HSE gives a Ga_Zr-N_O pair in baddeleyite (zirconia) (charge +1, spin 1/2, on the O site with 3 Zr at a mean 2.09 Å, about C1 symmetry, nucleus: Zr with 7 O at 2.01 to 2.38 Å and 1 N at 2.95 Å, 2.95 Å from the atom with the most spin) (remark: this charge is never the stable one; the isotropic part is numerically unsure by about 3 MHz; the isotropic part lacks core polarization) a principal ⁹¹Zr hyperfine value (smallest in size) of -2.67 MHz, a principal ⁹¹Zr hyperfine value (middle in size) of -2.87 MHz and a principal ⁹¹Zr hyperfine value (largest in size) of -7.86 MHz.